Computed values

compound  system  theory  remark  highest harmonic wavenumber of H [cm^-1]  Bader charge on H [e]
an O vacancy holding one H in amorphous InGaZnO4 of low density (5.53 g/cm³)  charge -1, with H bonded to Ga at 1.56 Å, In at 2.31 Å, and 2.58 Å from the nearest O  r²SCAN  a learned potential made the glass; this method's wavenumbers just missed their lab check  1933  -0.42
substitutional hydrogen on an oxygen site, H_O, in amorphous indium gallium zinc oxide (In:Ga:Zn = 2:1:1)  q = +1, d(H–Ga) = 1.60 Å, d(H–In) = 2.21 Å, d_min(H···O) = 2.82 Å  r²SCAN  a learned potential made the glass; this method's wavenumbers just missed their lab check  1711  -0.43
H_i in a-In-Ga-O (In:Ga = 1:5)  q = -1, H–Ga = 1.54 Å, nearest O at 2.38 Å from H  r²SCAN  a learned potential made the glass; this method's wavenumbers just missed their lab check  1991  -0.40